(0001) facet of a graphite crystal, one impact of a neutral 36 eV Ar atom, incident along the normal, on a line that passes 0.70 Å from C at the top and 0.72 Å from C at the top, slab at 0 K
functional: r2SCAN molecular dynamics
remark: not checked against measurements; one trajectory, not a mean
kinetic energy of the reflected Ar: 3.97 eV
share of its energy that the reflected Ar keeps: 11.0 %
exit angle of the reflected Ar (from the normal): 2 degrees
scattering angle of the reflected Ar (from its incident direction): 178 degrees

rearranged form of amorphous Si3N4 with F and NH, one impact of a neutral 25 eV Ar atom, incident along the normal, aimed at a point 0.1 Å from the highest Si atom, on a line that passes 0.69 Å from F 0.6 Å above the top and 0.10 Å from Si 0.8 Å below the top, slab at 0 K
functional: r2SCAN molecular dynamics
remark: not checked against measurements; one trajectory, not a mean; a learned potential made the glass
kinetic energy of the reflected Ar: 2.84 eV
share of its energy that the reflected Ar keeps: 11.4 %
exit angle of the reflected Ar (from the normal): 53 degrees
scattering angle of the reflected Ar (from its incident direction): 127 degrees

Si(100)-(2×1), with one Cl on each dimer atom, one impact of a neutral 15 eV Ar atom, incident along the normal, aimed at a point 0.1 Å from the highest atom, which is Cl, on a line that passes 0.10 Å from Cl 1.9 Å above the top and 0.67 Å from Si at the top, slab at 0 K
functional: r2SCAN molecular dynamics
remark: not checked against measurements; one trajectory, not a mean
kinetic energy of the reflected Ar: 0.38 eV
share of its energy that the reflected Ar keeps: 2.5 %
exit angle of the reflected Ar (from the normal): 26 degrees
scattering angle of the reflected Ar (from its incident direction): 154 degrees

clean Si₀.₅Ge₀.₅(100)-p(2×2) surface with buckled dimers, one impact of a neutral 25 eV Ar atom, incident along the normal, aimed at a point 0.1 Å from the highest Si atom, on a line that passes 0.10 Å from Si 0.9 Å below the top and 1.97 Å from Ge 3.1 Å below the top, slab at 0 K
functional: r2SCAN molecular dynamics
remark: not checked against measurements; one trajectory, not a mean
kinetic energy of the reflected Ar: 2.35 eV
share of its energy that the reflected Ar keeps: 9.4 %
exit angle of the reflected Ar (from the normal): 30 degrees
scattering angle of the reflected Ar (from its incident direction): 150 degrees

clean monoclinic HfO₂(1̄11) surface, one impact of a neutral 15 eV Ar atom, incident along the normal, aimed at a point 0.1 Å from the highest Hf atom, on a line that passes 1.69 Å from O at the top and 0.10 Å from Hf 0.9 Å below the top, slab at 0 K
functional: r2SCAN molecular dynamics
remark: not checked against measurements; one trajectory, not a mean
kinetic energy of the reflected Ar: 7.28 eV
share of its energy that the reflected Ar keeps: 48.5 %
exit angle of the reflected Ar (from the normal): 16 degrees
scattering angle of the reflected Ar (from its incident direction): 164 degrees

clean (111) surface of copper, one impact of a neutral 15 eV Ar atom, incidence: normal, aim offset: 0.1 Å from the highest Cu, impact parameters: 0.10 Å (Cu, top) and 1.36 Å (Cu, 2.1 Å below top), slab: 0 K
functional: PBEsol molecular dynamics
remark: not checked against measurements; one trajectory, not a mean
kinetic energy of the reflected Ar: 2.32 eV
share of its energy that the reflected Ar keeps: 15.5 %

clean (110) surface of molybdenum, one impact of a neutral 15 eV Ar atom, incidence: normal, aim offset: 0.1 Å from the highest Mo, impact parameters: 0.10 Å (Mo, top) and 1.47 Å (Mo, 2.1 Å below top), slab: 0 K
functional: RPBE molecular dynamics
remark: not checked against measurements; one trajectory, not a mean
kinetic energy of the reflected Ar: 4.65 eV
share of its energy that the reflected Ar keeps: 31.0 %